Simulation summary

Crystal & Symmetry & Theory & ρ_calc [g/cc] & Energy above the convex hull of competing phases [meV/atom] & Energy of cohesion [eV/atom] & DOS at EF [per eV per atom] \\
\hline
YMoAlC & C2/m & DFT (r2SCAN) & 5.73 & 49 & 5.66 & 0.45 \\